[vdW-DF-C09] Pb2BiTaO6 (P4/mmm) (remark: doubtful): density of states within about 0.2 eV of the Fermi level = 0.168 states/eV per atom
[PET-MAD-S 1.6 (machine-learned potential)] ordered Hf0.5Ti0.5PtS4 (C2/m): bulk modulus = 43 GPa
[r2SCAN] ferruccite (NaBF4), +2% biaxial strain in (001), no Poisson relaxation: calculated smallest direct gap = 8.781 eV
[HSE06] In2AlAs3 (I-4m2): calculated smallest direct gap = 0.850 eV
[RPBE] ordered SnS0.5Se1.5, two-dimensional (2D) nanosheet, in the Mo2SSe3 lattice (remark: doubtful): density of states within about 0.2 eV of the Fermi level = 0.336 states/eV per atom
[r2SCAN] Sc2Se2Te, two-dimensional (2D) nanosheet, +3.6% in-plane biaxial strain: ionization energy = 6.23 eV
[GFN1-xTB (tight binding)] WNbS3Se (P3m1): volume = 17.0 Å³/atom
[PBE] ordered W0.5Mo0.5Te2, two-dimensional (2D) nanosheet: hole mass (harmonic mean over directions) = 0.535 m_e
[PBEsol] B5NP4 (Cm), -3% [010] uniaxial strain, lateral dimensions fixed: hole mass (harmonic mean over directions) = 0.288 m_e, energy relative to the unstrained cell = 13.10 meV/atom, uniaxial stress, positive in tension = -13.77 GPa
[SevenNet-0 (machine-learned potential)] HgMgNF (P3m1): lowest optical phonon at the zone centre (negative if imaginary) = -63.11 cm⁻¹
[SevenNet-l3i5 (machine-learned potential)] Ag3Cu2Cl5 (C2/m), -2% biaxial strain in the (010) plane: volume = 23.5 Å³/atom
[PBEsol] Co4NbTi (F-43m), -1.5% equibiaxial strain in (110): volume = 11.7 Å³/atom
[Stillinger-Weber (force field)] ZnS (P63mc), +1% equibiaxial strain in (0001): energy relative to the unstrained cell = 1.097 meV/atom, mean in-plane stress, positive in tension = 0.897 GPa
[PBEsol] Sn3In5Cu3Sb (Amm2): density of states within about 0.4 eV of the Fermi level = 0.400 states/eV per atom
[PBEsol] Cr2GaAs (P21): energy of formation = -0.04 eV/atom
[PBE] Sc3GdO6 (Cm): density = 4.481 g/cm³, mean distance to the nearest neighbour = 2.036 Å, lattice constant a = 13.54 Å, lattice constant b = 3.414 Å, lattice constant c = 6.395 Å, β of the conventional cell = 103.3 °